Calculated properties

Crystal & Symmetry & System & Theory & Result \\
\hline
PdNb$_2$Te$_6$ (palladium niobium telluride) & - & Sn incorporated on the Nb sublattice in a sheet, 1 of 6 replaced & r2SCAN & substitutional energy 2.5 eV \\
CaBiS2Cl & C2/m & - & BEEF-vdW & calculated smallest direct gap 2.349 eV \\
intermetallic Ti$_5$WCo$_4$ & P4/mmm & - & HSE06 & calculated electronic band gap 0.0 eV \\
VFeP (vanadium iron phosphide) & Pnma & - & rSCAN & N(E) within ~0.4 eV of E$_F$ 0.652 states/eV per atom \\